Calculated properties

Within MACE-MPA-0 (machine-learned potential), a neutral nitrogen interstitial in BaLa8Ir4 (space group No. 2) (26-atom supercell, elemental reference states) is found to have a formation energy of -1.51 eV. A neutral V vacancy in VAu (space group P4/nmm) (32-atom cell, V-rich) was studied in r2SCAN+rVV10, where its formation energy equals 1.47 eV. Within r2SCAN+rVV10+SOC, a neutral carbon interstitial in Pd5AuCu2 (space group No. 139) (32-atom supercell, elemental reference states) is found to have a formation energy of 1.34 eV. A neutral hafnium vacancy (site 2 of 3) in Hf5NbRu6 (space group No. 71) (24-atom supercell, elemental reference states) was studied in r2SCAN+SOC (remark: doubtful: it includes the strain energy of another functional's geometry), where its formation energy equals 3.50 eV. Neutral antisite magnesium on the nickel sublattice in MgNiO3 (space group No. 148) (40-atom supercell, elemental reference states) was studied in PBEsol, where its formation energy equals -1.00 eV. Within PET-OMat-S (machine-learned potential), a neutral selenium vacancy (site 1 of 3) in a sheet of PtTa2Se6 (27-atom supercell, elemental reference states) is found to have a formation energy of 2.41 eV. A neutral nitrogen vacancy (site 5 of 6) in HfTa3N6 (space group No. 11) (40-atom supercell, elemental reference states) was studied in HSE06 (remark: doubtful: it includes the strain energy of another functional's geometry), where its formation energy equals 2.71 eV. A neutral nitrogen interstitial in Co3Ga2Al (space group No. 123) (24-atom supercell, elemental reference states) was studied in PBEsol, where its formation energy equals 2.11 eV. A neutral Te vacancy (site 3 of 3) in Cd7ZnSe5Te3 (space group P3m1) (48-atom cell, from the pure elements) was studied in r2SCAN+D3(BJ) (remark: doubtful: it includes the strain energy of another functional's geometry), where its formation energy equals 2.61 eV. A neutral bromine vacancy (site 1 of 3) in ZrIBr2 (space group No. 38) (32-atom supercell, elemental reference states) was studied in r2SCAN+D3(BJ), where its formation energy equals 4.14 eV. Within r²SCAN, a neutral titanium vacancy in TiV2Ir (space group No. 131) (32-atom supercell, elemental reference states) is found to have a formation energy of 2.32 eV. A neutral Te vacancy (site 5 of 6) in Cd8SSeTe6 (space group Cm) (32-atom cell, from the pure elements) was studied in HSE06 (remark: doubtful: it includes the strain energy of another functional's geometry), where its formation energy equals 2.88 eV. A neutral Sc vacancy in Sc2MoGa5 (space group I4mm) (32-atom cell, from the pure elements) was studied in HSE06 (remark: doubtful: it includes the strain energy of another functional's geometry), where its formation energy equals 1.78 eV. Within r²SCAN, neutral antisite manganese on the titanium sublattice in TiMnCoSn (space group No. 216) (32-atom supercell, elemental reference states) (remark: doubtful: the cells may be in different spin or electronic states, so their differences needn't come from the stated change) is found to have a formation energy of 1.15 eV. Within LDA, a neutral S interstitial in Sr2B2S5 (space group P1) (36-atom cell, from the pure elements) (remark: doubtful: it includes the strain energy of another functional's geometry) is found to have a formation energy of -0.18 eV. Within r²SCAN, neutral antisite niobium on the titanium sublattice in Ti2Nb2C3 (space group No. 2) (28-atom supercell, elemental reference states) is found to have a formation energy of 0.39 eV. Within PET-MAD-S 1.6 (machine-learned potential), a neutral germanium vacancy (4-fold site) in La2Rh4Ge3Si (space group No. 115) (40-atom supercell, elemental reference states) is found to have a formation energy of 1.38 eV. Within MS-B86bl, a neutral Zn-on-Sb antisite in Sc6ZnSb2 (space group P-62m) (27-atom cell, from the pure elements) (remark: doubtful: it includes the strain energy of another functional's geometry) is found to have a formation energy of 2.11 eV. Within r²SCAN, neutral antisite tellurium on the strontium sublattice (next to 2 Ge, 3 I and 1 Te) in Sr4GeTeI2 (space group No. 10) (32-atom supercell, elemental reference states) is found to have a formation energy of 0.63 eV. Within r²SCAN, neutral antisite tin on the selenium sublattice in Sc4SnC2Se (space group No. 187) (32-atom supercell, elemental reference states) is found to have a formation energy of 4.21 eV. Within r2SCAN+rVV10, neutral antisite iron on the chlorine sublattice (1-fold site) in FeCl4 (iron tetrachloride) (space group No. 65) (in the chlorine-rich limit, using a cell of 30 atoms) is found to have a formation energy of 2.04 eV. Within rSCAN, a neutral Zr interstitial in SrZrTeO6 (space group P312) (27-atom cell, from the pure elements) (remark: doubtful: it includes the strain energy of another functional's geometry) is found to have a formation energy of -3.90 eV. Within vdW-DF2, a neutral tellurium vacancy (site 2 of 2) in a sheet of Pt3Se4Te2 (27-atom supercell, elemental reference states) (remark: doubtful: it includes the strain energy of another functional's geometry) is found to have a formation energy of 0.81 eV. Within r²SCAN, neutral interstitial sulfur in Mo3VS3Te5 (space group No. 1) (24-atom supercell, elemental reference states) (remark: doubtful: it includes the strain energy of another functional's geometry) is found to have a formation energy of 0.81 eV.